Calculated properties

RuIr2NiAl4 (space group P4mm, no. 99), (110) surface, 6.3 Å film / DFT (PBEsol) / work function 5.0 eV
ordered W0.75Mo0.25Se1.75Te0.25 (space group Pm, no. 6), neutral W vacancy (V(W)) (site 3 of 3), 24-atom cell, from the pure elements / r²SCAN+D3(BJ)-ATM / formation energy 4.6 eV
CeTiGe (space group P4/nmm, no. 129) / DFT (PBEsol) / density of states within about 0.2 eV of the Fermi level 2.413 states/eV per atom / spin polarisation near the Fermi level 16.75 % / largest spin moment on one atom 0.156 μB
Ta3Ru (space group Pm-3n, no. 223) / HSE06 hybrid DFT / density of states within about 0.4 eV of the Fermi level 0.471 states/eV per atom
SrSnS2F (space group P4/nmm, no. 129), (100) surface, 3.9 Å film / r²SCAN+SOC / surface energy 0.5 J/m2
ScPd2In2 (space group P-3m1), (0001) surface, 16.4 Å film / WC / calculated band gap 0.0 eV
SrCuO6I (space group P312) / r²SCAN+D4 (remark: doubtful) / hole mass (harmonic mean over directions) 4.325 m_e
Pd2NiAu3Sn6 (space group C2/m, no. 12) / DFT (PBEsol) / calculated band gap 0.0 eV
Sc2RuPd (space group P4/mmm, no. 123), (110) surface, 4.6 Å film / HSE06 hybrid DFT / work function 3.8 eV
AuAg12Sn6 (space group R-3, no. 148), neutral Ag interstitial (Ag(i)), 38-atom cell / DFT (PBEsol) / density of states within about 0.4 eV of the Fermi level 0.300 states/eV per atom
ordered Ba0.75Ca0.25S (space group Cmmm, no. 65) / PET-OMat-S (machine-learned potential) / bulk modulus 44 GPa
CrNiN2 (space group I-42d, no. 122) / DFT (PBEsol) (remark: doubtful) / lattice constant a 4.280 Å / lattice constant c 8.578 Å
ordered Hf1.5Zr0.5N (space group P-3m1, no. 164), F dopant on a N site (F(N)) (next to 6 Hf), 1 in 12 / WC / density of states within about 0.4 eV of the Fermi level 0.645 states/eV per atom
Cd2Zn4S2TeSe3 (space group Cm, no. 8) / Stillinger-Weber (force field) / bulk modulus 70 GPa
Pd2B (space group Pnnm, no. 58), Ti dopant on a Pd site (Ti(Pd)), 1 in 16 / HSE06 hybrid DFT / substitution energy 0.5 eV
KScO2 (space group P63/mmc), (11-20) surface, 4.8 Å film / DFT (PBEsol) / surface energy 1.2 J/m2